C on O's site next to interstitial H in monoclinic HfO2 [P21/c] (charge -1, on the O site with 4 Hf at 2.14 to 2.25 Å) was studied in r2SCAN meta-GGA, where its Bader charge of one Hf atom 2.7 Å from the defect center equals 2.57 e, its average partial charge from Bader analysis of 2 oxygen atoms 3.0 Å away from the defect center equals -1.29 e, its O Bader charge averaged over 2 atoms of the type with the lower signed value among 2 types 3.1 Å from the defect center equals -1.33 e, its net Bader charge of one oxygen atom located 3.1 Å from the center of the defect, for the higher-valued of 2 kinds of site there equals -1.29 e, its Bader charge of one O atom 3.2 Å from the defect center equals -1.35 e and its Bader charge of one O atom 4.2 Å from the defect center equals -1.30 e.